Simulation summary

yavapaiite-type BaGe(PO4)2, Cl_O defect, site 4i at 0.32 0 0.88 by DD-RSH-CAM → (+/-) thermodynamic transition level above the valence band edge 6.09 eV, (+/-) thermodynamic transition level below the conduction band edge 3.00 eV
Hf2NbC3 in P-3m1, trigonal, (10-11) surface plane, terminated by a half-occupied layer of Nb over C by DFT-r2SCAN → outward relaxation of surface Nb atoms relative to the slab center -0.20 Å
zircon-type CaCrO4, Cl_O defect by r2SCAN with HSE06 band edges → E_ZPL (hole capture, initial charge 0) 2.30 eV, dFC (hole capture, initial charge state 0) 0.80 eV, mean phonon energy ħω for hole capture at q = 0 77 meV, S (Huang–Rhys, lower bound) for h⁺ capture at q = 0 10.5, classical activation barrier to radiationless hole capture at a centre of charge 0 0.70 eV, PL peak position for radiative hole capture by the 0 charge state 1.50 eV
BaMnFeF7 in P21/c, monoclinic, (10-2) surface plane, terminated by F over F, F and F, from the bulk band edges by r2SCAN+U → CBM depth below vacuum 4.7 eV
BaSc2Te4 in Pnma, orthorhombic, K_Ba defect by DD-RSH-CAM → acceptor ionization energy (0/-) 0.02 eV, (0/-) thermodynamic transition level below the conduction band edge 1.14 eV
Sr2Cu2ZrS5 in C2/m, monoclinic, (31-1) surface plane, terminated by Cu over SrS, from the bulk band edges by DFT-r2SCAN → CBM depth below vacuum 3.7 eV
ErNiC2 in Amm2, orthorhombic, neutral V_Er defect, Er-rich by DFT-r2SCAN → energy of formation 3.9 eV
stannite-type Cu2ZnSiTe4, (101) surface plane, terminated by a half-occupied layer of Zn over Te, from the bulk band edges by r2SCAN+rVV10 → CBM depth below vacuum 4.3 eV
cubic BaSnO3 in Pm-3m, interstitial O by r2SCAN with HSE06 band edges → (+/0) thermodynamic transition level above the valence band edge 0.72 eV, donor ionization energy (+/0) 1.79 eV
KH4F5 in I41/a, tetragonal, hole self-trapping by DFT-r2SCAN → polaron binding energy 2.93 eV, level position above the VBM 6.77 eV, distortion energy E_dist 3.84 eV
CsMnI3 in P63/mmc, hexagonal, (11-20) surface plane, terminated by a half-occupied layer of I over CsMnI, from the bulk band edges by r2SCAN+U+rVV10 → IP 6.0 eV
B2S2O9 in C2, monoclinic, neutral V_B defect, B-rich by r2SCAN+rVV10 → unrelaxed E_form 11.25 eV, ΔM_net 1 Bohr magnetons